## β-Si₃N₄(0001) (surface groups per nm²: 6.0 Si-H, 6.0 NH), reaction Si-H* + RuO4 → Si-(RuO4·H)*, cell footprint 1.50 nm²
rev-vdW-DF2//r2SCAN+rVV10 results
remark: r2SCAN+rVV10 missed its lab check on barriers
energy of the transition state with respect to the separated reactants: -0.18 eV